rhombohedral Sn$_2$Ge$_2$SSe$_3$ (R3m, #160), +0.75% uniaxial strain along [11-20] | MACE-MPA-0 (machine-learned potential) (remark: doubtful: it relaxed to a cell whose proportions differ from the given one's by over 8%) | strain energy per atom -2.859 meV atom⁻¹ | σ (uniaxial, tension positive) 0.324 GPa
hexagonal KBeSb (P6$_3$/mmc, #194) | PET-OMAD-S+D3(BJ) (machine-learned potential) | lowest ω$_{opt}$(Γ) (< 0 if imaginary) 55.52 1/cm
Nb2V3Zn (Amm2) | OFR2 (remark: doubtful: it includes the strain energy of another functional's geometry) | mixing enthalpy with respect to Cmmm V$_5$Zn and Cmmm Nb$_5$Zn 44.04 meV atom⁻¹
Sc6Al2O (Fm-3m) | HSE06 | electronic density of states near the Fermi level (within about 0.2 eV) 0.810 states/eV per atom | G$_H$ 51.70 GPa | Young's modulus (Voigt–Reuss–Hill average) 128.7 GPa | C$_{11}$ 129.0 GPa | C$_{12}$ 61.39 GPa | C$_{44}$ 68.71 GPa
hexagonal MgNiP (P6$_3$/mmc, #194) | PBEsol | E$_f$ -0.59 eV atom⁻¹
scheelite-type YVO4 (I41/a) | LDA | E$_f$ -3.33 eV atom⁻¹
Ga2MoWO8F2 (P-4m2), +0.8% uniaxial strain along [100] | PET-OMat-S+D3(BJ) (machine-learned potential) (remark: without LO-TO splitting) | highest phonon wavenumber at q = 0 (without LO–TO splitting) 959 1/cm
rhombohedral CdZn$_2$In$_2$O$_6$ (R3m, #160) | DSH | computed lowest direct band-gap energy E$_{dir}$ 2.986 eV
hexagonal AuAg (P$\bar{6}$m2, #187) | PET-OMAD-S (machine-learned potential) (remark: without LO-TO splitting) | highest phonon wavenumber at q = 0 (without LO–TO splitting) 163 1/cm
rhombohedral Ag$_5$Sn (R32, #155), +3.6% biaxial strain in the (10-10) plane | PET-OMAD-S (machine-learned potential) (remark: without LO-TO splitting) | highest phonon wavenumber at q = 0 (without LO–TO splitting) 142 1/cm
rhombohedral HfZrSnS$_6$ (R3, #146) | rVV10 (remark: doubtful: the gap is so narrow that the bands may be inverted) | orientationally averaged effective hole mass (harmonic average) 0.677 m₀
tetragonal Pd$_3$Au (I4/mmm, #139), at 8 GPa | HSE06 (remark: without LO-TO splitting) | highest phonon wavenumber at q = 0 (without LO–TO splitting) 217 1/cm
monoclinic Cu$_2$AgZn (Pm, #6) | BEEF-vdW | E$_f$ 0.01 eV atom⁻¹
B2 ScZn (Pm$\bar{3}$m, #221) | PET-OMAD-S (machine-learned potential) | aggregate compressional wave velocity V$_P$ 5.046 km/s | aggregate shear-wave velocity V$_S$ 2.843 km/s | θ$_D$^el 359.5 K
triclinic Na$_3$LiSn$_2$O$_6$ (P1, #1) | r2SCAN (remark: doubtful: the cell and its end members may not have kept one structure) | mixing enthalpy with respect to C2/c Na$_2$SnO$_3$ and C2/c Li$_2$SnO$_3$ 17.41 meV atom⁻¹
rhombohedral CdHgS$_2$ (R3m, #160), at 3 GPa | Stillinger-Weber (force field) | atomic volume 23.9 Å^3/atom
TaNb2Si6 (C222) | MACE-MPA-0 (machine-learned potential) | G$_H$ 144.4 GPa | Young's modulus (Voigt–Reuss–Hill average) 360.2 GPa | polycrystalline Poisson's ratio ν (Hill average) 0.247 | aggregate compressional wave velocity V$_P$ 7.972 km/s | aggregate shear-wave velocity V$_S$ 4.619 km/s | θ$_D$^el 624.5 K
hexagonal ZrMo$_2$N$_3$ (P$\bar{6}$m2, #187) | r2SCAN (remark: doubtful) | electrical resistivity at 300 K 63.0 micro-ohm cm
trigonal Hf$_5$ZrO$_3$ (P31m, #157) | vdW-DF2 | E$_f$ -1.86 eV atom⁻¹
hexagonal CoCrN$_2$ (P6$_3$mc, #186), on the lattice of CoMoN2 | r2SCAN | electronic density of states near the Fermi level (within about 0.2 eV) 0.324 states/eV per atom | near-E$_F$ spin polarization -35.29 % | maximum spin magnetic moment on a single atom 2.219 μ_B
triclinic CuInSnTe$_3$Se (P1, #1) | SCAN+rVV10 | computed lowest direct band-gap energy E$_{dir}$ 0.434 eV
orthorhombic Sc$_4$PdAu$_3$Ag$_4$ (Imm2, #44) | SevenNet-l3i5 (machine-learned potential) | E$_f$ -0.61 eV atom⁻¹
LiNbO3-type ZnTiO3 (R3c), -1.5% uniaxial strain along [0001] | r2SCAN | strain energy per atom 1.544 meV atom⁻¹ | σ (uniaxial, tension positive) -3.216 GPa
trigonal Cs$_2$La$_2$SSe$_3$ (P3m1, #156) | HSE12 | computed bandgap 3.28 eV